First-principles data

At the HSE06 on r²SCAN+rVV10 geometries level, a vertical heterostructure of one PtSe2 monolayer on one polar α-In2Se3-type Al2Se3 monolayer ((1×1) on (1×1), polar sheet strained to be commensurate, on flipping its out-of-plane polarisation from away to towards PtSe2) (remark: not checked against measurements) shows a change in valence band offset (PtSe2 VBM minus polar-layer VBM) of -2.037 eV and a change in the atom-averaged electrostatic potential difference V(PtSe2) − V(polar layer) of 2.023 V.